With DFT-LDA, we obtain for a manganese substitutional in fcc Cu (Mn doping level: 12.5%) a mean density of states in a window of roughly ±0.4 eV centred on EF of 0.558 states/eV per atom, a spin polarization ratio near the Fermi energy of -51.38 %, a total spin moment ms of the cell of 3.763 μ_B and a largest on-site spin moment of 3.284 μ_B. Calculations on monoclinic Si3GeS4 [C2] with HSE06+D3 yield an atomic volume of 25 Å³ per atom.